Computed values

| Crystal | Space group | Case | Functional | Remark | Lowest optical phonon frequency at Γ (imaginary shown as negative) [cm-1] |
|---|---|---|---|---|---|
| CdPb3S3Se | R3m, no. 160 | with the lattice vectors of CdHg3S3Se | DFT-PBEsol | doubtful: a control may not isolate what it is meant to, or may not be quite as described | -46.48 |